{"formula": "hexagonal VPdS2", "sg": "P-6m2", "xc": "r²SCAN+rVV10", "mean density of states in a window of roughly ±0.2 eV centred on EF [states/eV per atom]": 0.566, "mean carrier speed at the Fermi energy [10⁵ m/s]": 3.066}
{"formula": "orthorhombic Ge5Si4C", "sg": "Imm2", "case": "at 5 GPa", "xc": "GFN1-xTB (tight binding)", "mean density of states in a window of roughly ±0.2 eV centred on EF [states/eV per atom]": 0.084}
{"formula": "hexagonal MgAu5", "sg": "P-62m", "xc": "PBEsol", "mean density of states in a window of roughly ±0.2 eV centred on EF [states/eV per atom]": 0.271}
{"formula": "tetragonal Y2Co5As2", "sg": "P4/mmm", "case": "using the Y2Co5P2 cell parameters", "xc": "LDA", "mean density of states in a window of roughly ±0.2 eV centred on EF [states/eV per atom]": 0.761, "largest local spin magnetic moment μ_spin [μB]": 0.000}
{"formula": "tetragonal TlNa2AgO2", "sg": "I4/mmm", "xc": "LDA", "mean density of states in a window of roughly ±0.2 eV centred on EF [states/eV per atom]": 0.052, "isotropic shear modulus μ (Hill approximation) [GPa]": 22.68, "isotropic Young's modulus in the Voigt–Reuss–Hill (VRH) scheme [GPa]": 60.25, "single-crystal elastic constant C11 [GPa]": 107.1, "single-crystal elastic constant C12 [GPa]": 20.89, "single-crystal elastic constant C13 [GPa]": 41.81}
{"formula": "RuAg4Cu5", "sg": "P3m1", "xc": "LDA", "mean density of states in a window of roughly ±0.2 eV centred on EF [states/eV per atom]": 0.490, "largest local spin magnetic moment μ_spin [μB]": 0.000}
{"formula": "NbMoS4", "sg": "R3m", "case": "+1.5% shear strain between [11-20] and [1-100]", "xc": "r²SCAN+D3(BJ)", "mean density of states in a window of roughly ±0.2 eV centred on EF [states/eV per atom]": 0.439, "strain energy [meV per atom]": 0.922, "shearing stress [GPa]": 1.072}
{"formula": "tetragonal Lu4SnSiS2", "sg": "I-4m2", "case": "using the Y4SnSiS2 cell parameters", "xc": "rev-vdW-DF2+U", "mean density of states in a window of roughly ±0.2 eV centred on EF [states/eV per atom]": 0.211}
{"formula": "orthorhombic V4CuNi3", "sg": "Fmm2", "case": "under biaxial strain of +1.5% in the (001) plane", "xc": "r²SCAN", "mean density of states in a window of roughly ±0.2 eV centred on EF [states/eV per atom]": 1.142, "mean biaxial stress (tension positive) [GPa]": 5.248}
{"formula": "cubic ZnScPdNi", "sg": "F-43m", "xc": "r²SCAN", "mean density of states in a window of roughly ±0.2 eV centred on EF [states/eV per atom]": 0.637, "mean carrier speed at the Fermi energy [10⁵ m/s]": 5.268}
{"formula": "tetragonal Rb2WBr2I4", "sg": "I4/mmm", "xc": "WC", "remark": "doubtful: a missing or small moment may come from starting with too little spin, or none", "mean density of states in a window of roughly ±0.2 eV centred on EF [states/eV per atom]": 1.183}
{"formula": "rhombohedral TaTe2", "sg": "R3m", "case": "at 6 GPa", "xc": "LDA", "mean density of states in a window of roughly ±0.2 eV centred on EF [states/eV per atom]": 0.849, "mean carrier speed at the Fermi energy [10⁵ m/s]": 2.719}
{"formula": "monoclinic La3B2C2O2", "sg": "C2/m", "xc": "r²SCAN", "mean density of states in a window of roughly ±0.2 eV centred on EF [states/eV per atom]": 0.192}
{"formula": "rhombohedral Pd2Se3", "sg": "R-3m", "case": "at 1 GPa", "xc": "HSE06", "mean density of states in a window of roughly ±0.2 eV centred on EF [states/eV per atom]": 0.431}
{"formula": "RuCo2GeSi2", "sg": "Amm2", "case": "+2% uniaxial strain along [001], other dimensions held", "xc": "r²SCAN", "mean density of states in a window of roughly ±0.2 eV centred on EF [states/eV per atom]": 0.229, "spin polarisation near the Fermi level [%]": 31.88, "largest local spin magnetic moment μ_spin [μB]": 1.057, "strain energy [meV per atom]": 4.331, "uniaxial stress σ (positive in tension) [GPa]": 5.736}
{"formula": "cubic WNi7", "sg": "Fm-3m", "case": "+0.8% [111] uniaxial strain", "xc": "r²SCAN", "mean density of states in a window of roughly ±0.2 eV centred on EF [states/eV per atom]": 0.840, "spin polarisation near the Fermi level [%]": -43.82}
{"formula": "NaCl-type HgSe", "case": "starting from the halite prototype", "xc": "MS2", "mean density of states in a window of roughly ±0.2 eV centred on EF [states/eV per atom]": 0.491, "mean carrier speed at the Fermi energy [10⁵ m/s]": 6.270}
{"formula": "cubic Ti3Ru", "sg": "Fm-3m", "xc": "r²SCAN+SOC", "mean density of states in a window of roughly ±0.2 eV centred on EF [states/eV per atom]": 0.694, "largest local spin magnetic moment μ_spin [μB]": 1.236, "largest orbital moment magnitude on any atom [μB]": 0.020}
{"formula": "trigonal CaLaAg2Pb2", "sg": "P-3m1", "case": "using the CaLaCu2Pb2 cell parameters", "xc": "HISS", "mean density of states in a window of roughly ±0.2 eV centred on EF [states/eV per atom]": 0.314}
{"formula": "cubic RuPtP", "sg": "F-43m", "case": "under biaxial strain of -0.5% in the (110) plane", "xc": "MGGAC", "mean density of states in a window of roughly ±0.2 eV centred on EF [states/eV per atom]": 0.321, "mean carrier speed at the Fermi energy [10⁵ m/s]": 8.903}
{"formula": "monoclinic LiS8", "sg": "Cm", "case": "at 4.5 GPa", "xc": "WC", "mean density of states in a window of roughly ±0.2 eV centred on EF [states/eV per atom]": 0.195}
{"formula": "tetragonal V5Pd", "sg": "P4/mmm", "xc": "WC", "mean density of states in a window of roughly ±0.2 eV centred on EF [states/eV per atom]": 1.122}
{"formula": "tetragonal TaNbMo8", "sg": "P4/m", "xc": "r²SCAN", "mean density of states in a window of roughly ±0.2 eV centred on EF [states/eV per atom]": 0.465}
{"formula": "rhombohedral In4BN4As", "sg": "R3m", "case": "at 1 GPa", "xc": "r²SCAN", "mean density of states in a window of roughly ±0.2 eV centred on EF [states/eV per atom]": 0.175}